compound  space group  system  functional  remark  result
cubic O8Ti3Zn2  -  (100) surface, outermost layer Zn, subsurface TiO4  r²SCAN  -  filled surface states above valence top 0.24 eV; tensile surface stress averaged over directions 0.0 N/m
A-lanthanum oxide  -  aluminum–vacancy defect pair (AlLa–VLa)  r²SCAN  the host may rearrange around Al_La–v_La(-1); Al_La–v_La can rearrange into a lower defect; the host may rearrange around v_La(-1)  binding energy (positive if they attract) (Al_La(0) + v_La(-1) → Al_La–v_La(-1)) 0.49 eV
ordered Mg0.5Cd0.25Zn0.25S  I-42m, No. 121  zinc-site lithium (LiZn), at the chemical potential limit most favorable to the defect  r2SCAN with HSE06 band edges  -  formation energy with Fermi level in mid gap 0.30 eV
magnesium diselenite (MgSe2O5)  Pbcn, No. 60  magnesium-site copper (CuMg), at the chemical potential limit most favorable to the defect  r2SCAN with HSE06 band edges  further charges may be stable  formation energy with Fermi level at valence band top (charge +1) -0.26 eV; formation energy with Fermi level at valence band top (charge 0) 0.40 eV; formation energy with Fermi level at valence band top (charge -1) 3.12 eV
polar orthorhombic zirconia  -  missing oxygen atom (VO), 4a (0.13, 0.43, 0.36)  DD-RSH-CAM  further charges may be stable  zero phonon line (hole capture at charge +1) 4.30 eV; relaxation energy (hole capture at charge +1) 1.13 eV; mean phonon energy (hole capture at charge +1) 55 meV; lower bound on the Huang Rhys factor (hole capture at charge +1) 20.6; classical barrier to nonradiative capture (hole capture at charge +1) 2.22 eV; emission peak if radiative (hole capture at charge +1) 3.17 eV
Ca3Cu4Si4  Immm, No. 71  (100) surface, outermost layer Ca3Cu4Si4, subsurface Ca3Cu4Si4  r²SCAN  -  outer atoms move out from slab middle (Cu) -0.20 Å
CaSb2F8  C2/m  (20-1) surface, ending in F over F and 2 F  r2SCAN+rVV10  -  outer atoms move out from slab middle (F) 0.04 Å
germanium dioxide (GeO2)  -  Al(i) migration, α-quartz, q=+1  RPA+ on HSE06's orbitals  this method missed its lab check  migration barrier (in all three dimensions) 2.85 eV
Br9Rb3Sb2  P-3m1, No. 164  (10-11) surface, outermost layer a half layer of Br, subsurface RbBr, from the bulk band edges  HSE  -  electron affinity 3.45 eV
As4GeSe7  P-3m1, No. 164  (10-12) surface, outermost layer Se, subsurface AsSe, from the bulk band edges  r2SCAN+rVV10  -  electron affinity 4.50 eV
CdKSb  P4/nmm, No. 129  missing cadmium atom (VCd), at the chemical potential limit most favorable to the defect  r2SCAN+rVV10 with HSE06 band edges  -  formation energy with Fermi level at valence band top (charge 0) 1.32 eV; formation energy with Fermi level at valence band top (charge -1) 1.35 eV; formation energy with Fermi level at valence band top (charge -2) 1.47 eV
O13P3W2  P-1, No. 2  (001) surface, outermost layer O, subsurface O and WO2  r2SCAN+U  -  moment within spheres of topmost atoms (W) 0.32 μB
wurtzite aluminum nitride  P63mc, No. 186  hydrogen–hydrogen defect pair (H(i)–H(i))  HSE  -  metastable transition level above valence band (-1/-2) 2.87 eV; metastable transition level below conduction band (-1/-2) 2.73 eV
Cl2SiTb2  P-3m1, No. 164  silicon-site nitrogen (NSi), at the chemical potential limit most favorable to the defect  r2SCAN+rVV10 with HSE06 band edges  -  formation energy with Fermi level in mid gap 1.04 eV
rutile magnesium fluoride  P42/mnm, No. 136  magnesium-site zinc (ZnMg)  r2SCAN with HSE06 band edges  further charges may be stable  transition level above valence band (+1/0) 2.13 eV; transition level below conduction band (+1/0) 7.34 eV; transition level above valence band (0/-2) 9.21 eV; transition level below conduction band (0/-2) 0.26 eV
Ba2InIrO6  C2/m, No. 12  (100) surface, outermost layer BaO (out of Ba2InIrO), subsurface 2 O, BaInIr (out of Ba2InIrO) and O  r²SCAN  -  outer atoms move out from slab middle (O) 0.03 Å; outer atoms move out from slab middle (Ba) -0.18 Å
InS3Si  C2/m, No. 12  missing sulfur atom (VS), Wyck. 4i, x/a = 0.43, y/b = 0, z/c = 0.74  r2SCAN+rVV10 with HSE06 band edges  further charges may be stable  transition level above valence band (0/-1) 1.59 eV; transition level below conduction band (0/-1) 0.70 eV; transition level above valence band (-1/-2) 1.92 eV; transition level below conduction band (-1/-2) 0.37 eV
hexagonal gallium nitride  -  aluminum–phosphorus defect pair (AlGa–PN)  r²SCAN  -  transition level above valence band (+1/0) -0.08 eV
MoTaW2  Immm, No. 71  (001) surface, outermost layer TaMo, subsurface 2 W  r²SCAN  -  work function 4.66 eV
IrNiPtTi  Pmmm, No. 47  (010) surface, outermost layer TiPt, subsurface NiIr and, on the other side, outermost layer NiIr, subsurface TiPt  r²SCAN  -  mean surface energy 2.83 J/m²; mean tensile surface stress averaged over directions 2.5 N/m
hafnium silicate (HfSiO4)  I41/amd, No. 141  Na(i) migration, zircon-type, q=+1  HSE  -  migration barrier (along [0 0 1]) 0.17 eV
Ga2GeO5  Cmcm, No. 63  oxygen self-interstitial (O(i))  HSE  -  transition level above valence band (+3/+2) 0.62 eV; transition level below conduction band (+3/+2) 3.92 eV; transition level above valence band (+2/+1) 1.38 eV; transition level below conduction band (+2/+1) 3.17 eV; transition level above valence band (+1/0) 1.90 eV; transition level below conduction band (+1/0) 2.64 eV
Mg2Sn2As3P  C2  Sb on Sn's site  r2SCAN+rVV10 with HSE06 band edges  -  zero phonon line (hole capture at charge 0) 1.21 eV; relaxation energy (hole capture at charge 0) 0.21 eV; mean phonon energy (hole capture at charge 0) 26 meV; lower bound on the Huang Rhys factor (hole capture at charge 0) 8.1; classical barrier to nonradiative capture (hole capture at charge 0) 1.21 eV; emission peak if radiative (hole capture at charge 0) 1.00 eV
trirutile O6Ta2V  -  (100) surface, outermost layer 2 O, subsurface O  r2SCAN+U  -  surface energy 1.38 J/m²
As2Pd2Sr  I4/mmm, No. 139  (001) surface, outermost layer a half layer of Sr, subsurface As  r²SCAN  -  surface energy 0.93 J/m²
Ti2RhIrAs2  Pm  Rh vacancy, site 1a at 0.19 0 0.56, in the growth that favours it most  r2SCAN with HSE06 band edges  -  formation energy with Fermi level at valence band top (charge +1) 0.72 eV
brannerite-type cadmium metavanadate  -  cadmium-site indium (In(Cd)), at the chemical potential limit most favorable to the defect  r2SCAN with HSE06 band edges  further charges may be stable  formation energy with Fermi level in mid gap -0.61 eV
C17H15CdNO6  C2/c, No. 15  missing hydrogen atom (VH), 8f (0.14, 0.41, 0.91), at equilibrium with the competing phases the host would decompose into  r2SCAN+rVV10 with HSE06 band edges  -  formation energy with Fermi level at valence band top (charge +1) 0.12 eV; formation energy with Fermi level at valence band top (charge 0) 1.72 eV; formation energy with Fermi level at valence band top (charge -1) 6.08 eV
CdSe1−xSx (x = 0.629)  F-43m, No. 216  random solid solution  r2SCAN+rVV10  -  volume 26.2 Å³ per atom
BaAl4O7  Pmn21  Mg on Al's site, site 4b at 0.25 0.18 0.47  HSE  further charges may be stable  transition level above valence band (+1/-1) 1.21 eV; transition level below conduction band (+1/-1) 4.84 eV
Sr3MnSn2O9  P-3m1  (01-11) surface, ending in Sr3O3 over MnSn2O6 and, on the other side, ending in MnSn2O6 over Sr3O3  r2SCAN+U  -  mean surface energy 1.25 J/m²; filled surface states above valence top 0.36 eV; empty surface states below conduction bottom 0.57 eV; mean tensile surface stress averaged over directions 1.9 N/m
zinc-blende ZnSe  F-43m  Cl on Se's site next to a vacancy of Zn  r²SCAN  -  binding energy (positive if they attract) (Cl_Se(+1) + v_Zn(-2) → Cl_Se–v_Zn(-1)) 1.27 eV